formula, symmetry, case, functional, remark, result
wurtzite GaN, P63mc, "B on Ga's site next to P on N's site, charge +1, spin 1/2, about Cs symmetry, nucleus: P with 1 B at 2.15 Å and 3 Ga at 2.25 to 2.26 Å, part of the defect and with the most spin", DD-PBE0 on HSE06 geometries, this charge is never the stable one; the isotropic part lacks core polarization, ³¹P Fermi contact hyperfine constant 175 MHz; dipolar ³¹P hyperfine coupling T (A∥ = A_iso + 2T) 149 MHz
interstitial H inside the layer in free-standing monolayer 1T-ZrSe2, -, -, rev-vdW-DF2, depends on the cell's size; the same atoms are lower as another defect; not checked against measurements, binding energy of the free neutral atom to the sheet (positive if bound) 1.46 eV
monoclinic ZrO2, P21/c, "Nb on Zr's site next to a vacancy of O, charge -1, spin 1, on the O site with 4 Zr at a mean 2.21 Å, about C1 symmetry, nucleus: O with 3 Zr at 2.05 to 2.15 Å, 3.58 Å from the atom with the most spin", hybrid DFT (HSE06), -, "isotropic hyperfine interaction with the oxygen-17 nucleus -2.84 MHz; axial component of the ¹⁷O hyperfine tensor, (A∥ − A_iso)/2 -1.34 MHz; ¹⁷O nuclear quadrupole coupling e²Qq/h -0.73 MHz; EFG asymmetry (V_xx − V_yy)/V_zz 0.82; net spin within the atom's Voronoi cell 0.028 electrons; spin-up minus spin-down s occupation in the atom's PAW sphere 0.001 electrons"
"Te-substituted AlAs (F-43m, 1.56% Te occupancy on the As site, 3.4×10²⁰ cm⁻³)", -, "neutral dopants in a periodic supercell, undoped r2SCAN lattice parameters, without SOC", TASK on r2SCAN geometries, not checked against measurements, no. of mobile electrons per dopant atom 1
"alpha-AlF3 (01-12), 6-fold coordinated site", -, "ligand transfer F* + SnCl4 → Cl* + SnFCl3, which hands Cl to a top Al atom (originally bonded to 6 F), surface area of 1.92 nm² per cell", ωB97M-V//r2SCAN+rVV10, not checked against measurements, "adsorption energy of the reactant in the initial state, negative when bound -1.37 eV; overall reaction energy, separated reactants to separated products 0.67 eV; ΔE from separated reactants to adsorbed products, prior to desorption -1.32 eV; product desorption energy 1.99 eV"
wurtzite Zn0.67Mg0.33O alloyed with Ca at 16.7% of the cation sites, -, "unstressed single-domain crystal, disorder represented by a single Zn24Mg16Ca8O48 quasirandom cell", DFT (r2SCAN), the same calculation in r2SCAN+rVV10 missed its lab check, "piezoelectric charge constant d33 31.7 pm/V; piezoelectric charge constant d31 -13.0 pm/V; piezoelectric charge constant d15 -9.7 pm/V; effective piezoelectric coefficient d33,f of a clamped film along c 12.70 pm/V"
gaseous SiH2INH2, -, -, ωB97X-D3(BJ), -, dipole moment μ 2.05 D
titanium disilicide, "Cmcm, #63", "Co diffusion by exchange with a vacancy, Ti-site substitution plus Ti vacancy, a < c < b cell convention", RPBE on r2SCAN geometries, not checked against measurements; an upper bound; a lower path may be missing; activation energies built on it missed their lab check, "migration energy along [100] 3.72 eV; upper bound on the migration barrier within the (010) plane 3.97 eV; upper bound on the 3D migration barrier 5.43 eV; highest saddle-point energy for solute jumps, relative to the most stable solute–vacancy pair 2.29 eV"
adsorbed Al(C2H5)2Cl on Al/Ir-terminated IrAl(110), -, -, rev-vdW-DF2, this method missed its lab check on binding energies, "harmonic-oscillator adsorption free energy at 10 Pa, 300 °C -0.36 eV; harmonic-oscillator adsorption free energy at 10 Pa, 400 °C -0.07 eV"
Si₂Ge-back-bonded Ge dangling bond near the interface of SiO2 with strain-free Si0.75Ge0.25(001), -, "1.4 Å into the Si0.75Ge0.25 from interface 1, total charge +1, reaction: Ge-H + H in a bond of the channel → bare Ge + H2", HSE06 + transition-state theory with a kT/h prefactor, one path at one site in one model; this method missed its lab check, common logarithm of the zero-point-corrected back-reaction rate in s⁻¹ at 125 °C 3.2; common logarithm of the zero-point-corrected back-reaction rate in s⁻¹ at 400 °C 7.4
ligand redistribution RuCl4(g) + GeH4(g) → RuHCl3(g) + GeH3Cl(g), -, -, r2SCAN-D4//ωB97X-D3(BJ), not checked against measurements; a ground state's spin is unsure, Δ_rH(298 K) -34.9 kJ mol⁻¹
amorphous oxide of In and Zn in the atomic ratio 2:1, -, "In atom (with a share of the trapped electrons; neighbours O at 2.12, 2.16, 2.24 and 2.26 Å; nearest metal In at 2.92 Å; 2.81 Å from the defect) at interstitial H (charge -1; as a hydroxyl; nearest metals Zn at 2.5 Å, Zn at 2.6 Å, Zn at 2.6 Å, In at 2.7 Å and In at 2.8 Å)", DFT (r2SCAN), "such values missed their lab check, which had only other elements; a learned potential made the glass; it may ionize in a larger cell; metals trap two of the electrons, and in HSE06 such forms are almost never as stable as charge +1; the sign means little, as η is near 1", ¹¹⁵In nuclear quadrupole coupling constant (C_Q) -219 MHz; electric-field-gradient (EFG) asymmetry η 0.96